DFT results

[transition-state theory on optB88-vdW//r2SCAN+rVV10 (no better than guessing on published processes)] clean cobalt (0001) versus OH-terminated amorphous SiO2 (4.1 OH/nm²), initial uptake of trichloro(cyclopentadienyl)hafnium with no inhibitor, precursor pressure of 10 Pa (remark: r2SCAN+rVV10 missed its lab check on sticking probabilities; first steps on ideal surfaces, not a film's selectivity; one patch of a glass that a learned potential made; the limits are for a further step that takes 1 s or no time; the slab has a lower form; this approach missed its lab check on selectivity; uptake on Co(0001) may be too high; uptake on SiO2 may be too low): lower limit of log10 of the uptake rate on Co(0001) over that on SiO2 (350 °C) = 0.5, upper limit of log10 of the uptake rate on Co(0001) over that on SiO2 (350 °C) = 1.8